DFT results

| formula | symmetry | system | functional | remark | formation enthalpy [eV] |
|---|---|---|---|---|---|
| ZrInSb2 | Amm2, orthorhombic | point defect H_i^{×}, 24-atom cell, from the pure elements | r2SCAN+D3(BJ)-ATM+SOC | doubtful: it includes the strain energy of another functional's geometry | 0.72 |
| In7As2Sb5 | C2/m, monoclinic | point defect V_In^{×} (site 1 of 4), 42-atom cell, from the pure elements | DFT (PBEsol) | doubtful | 0.76 |
| Zr5Ru6Al | Immm, orthorhombic | point defect Ru_Zr^{×} (site 3 of 3), 24-atom cell, from the pure elements | MS0 | doubtful: it includes the strain energy of another functional's geometry | 3.00 |
| Pb7S3Se4 | C2/m, monoclinic | point defect V_Pb^{×} (next to 2 S and 4 Se), 28-atom cell, from the pure elements | DFT (r2SCAN) | - | 2.46 |
| Zr6VSb2 | P31m, trigonal | point defect H_i^{×}, 27-atom cell, from the pure elements | DFT (PBEsol) | - | -0.80 |
| Si3As4 | P-43m, cubic | point defect V_Si^{×}, 28-atom cell, As-rich | DFT (r2SCAN) | - | 1.01 |
| V5Ga2Si | Fmmm, orthorhombic | point defect v_Si^{×}, 32-atom cell, from the pure elements | PET-OMat-S (machine-learned potential) | - | 4.28 |
| Mg2NiGa8 | P4/mmm, tetragonal | point defect V_Ga^{×} (site 1 of 3), 33-atom cell, from the pure elements | DFT (r2SCAN) | - | -0.22 |
| Mg3Cd3S4Te2 | Pm, monoclinic | point defect Cd_Mg^{×} (site 1 of 3), 48-atom cell, from the pure elements | DFT-LDA | - | 1.52 |
| Ba2CN2BrI | Cm, monoclinic | point defect N_Br^{×}, 28-atom cell, from the pure elements | hybrid DFT (HSE06) | - | 6.13 |
| Cd5ZnSTe5 | P3m1, trigonal | point defect S_Te^{×} (site 2 of 5), 36-atom cell, from the pure elements | PET-OMat-S (machine-learned potential) | - | 0.02 |
| Sc2Te3 | C2/m, monoclinic | point defect Te_i^{×}, 30-atom cell, Te-rich | DFT (r2SCAN) | - | 1.89 |
| W2MoN3 | P1, triclinic | point defect V_Mo^{×}, 36-atom cell, from the pure elements | r2SCAN+SOC | doubtful: it includes the strain energy of another functional's geometry | -2.32 |
| Ca5VO6 | C2/m, monoclinic | point defect v_O^{×} (site 2 of 2), 36-atom cell, from the pure elements | DFT (PBEsol) | not the ground state | 6.48 |
| MgCd2Zn3S6 | P3m1, trigonal | point defect Mg_Zn^{×} (site 2 of 3), 48-atom cell, from the pure elements | r2SCAN+SOC | doubtful: it includes the strain energy of another functional's geometry | -1.35 |
| hexagonal Ge2Bi2Te5 | P-3m1 | neutral Li interstitial, 36-atom cell, from the pure elements | hybrid DFT (HSE06) | doubtful: it includes the strain energy of another functional's geometry | -1.01 |